According to r²SCAN, MgGe2F6 (space group #14) has an E_form of -2.7 eV/atom.
According to GGA-PBE, ScTa3Os2Pt2 (space group #123) has an E_form of -0.5 eV/atom.